Crystal; Symmetry; Case; Theory; Remark; Result
Zr2TiNb2N5; I4mm; -; HSE12s; doubtful; N(E) within ~0.2 eV of E_F 0.349 states/eV per atom
W3Mo2Ni (010); #38; 6.4 Å film; HISS; -; N(E) within ~0.2 eV of E_F 0.434 states/eV per atom
AgSnBi (100); #107; 6.7 Å film; HSE06; doubtful; N(E) within ~0.2 eV of E_F 0.415 states/eV per atom
In6GaBi2; -; thin (001)-oriented layer, about 8 Å thick (on the ordered crystal's own axes), with Mg for the outermost In; PBEsol; -; N(E) within ~0.2 eV of E_F 0.502 states/eV per atom
Sc2SbBi (100); #57; 8.3 Å film; N12; -; N(E) within ~0.2 eV of E_F 0.284 states/eV per atom
PdNiSb; #216; -; LDA; -; "N(E) within ~0.2 eV of E_F 0.646 states/eV per atom; mean carrier speed at the Fermi energy 6.643 10⁵ m/s"
Y4Ag3Zn (110); #123; 7.5 Å film; HISS; doubtful; N(E) within ~0.2 eV of E_F 0.735 states/eV per atom
Sr2Ag2In (100); #15; 10.3 Å film; r2SCAN+rVV10; -; N(E) within ~0.2 eV of E_F 0.575 states/eV per atom
CaPd2PAs (100); #107; 6.3 Å film; r2SCAN; -; N(E) within ~0.2 eV of E_F 0.364 states/eV per atom
MoRh2Al (110); #123; 7.9 Å film; r2SCAN+D3(BJ)+SOC; -; N(E) within ~0.2 eV of E_F 0.727 states/eV per atom
Fe3In; #194; -; SOGGA; -; "N(E) within ~0.2 eV of E_F 0.653 states/eV per atom; spin polarization P close to the Fermi level -38.99 %; largest local spin magnetic moment μ_spin 2.345 μ_B"
Ca3RhCu (100); #59; 12.6 Å film; rev-vdW-DF2; doubtful; N(E) within ~0.2 eV of E_F 0.596 states/eV per atom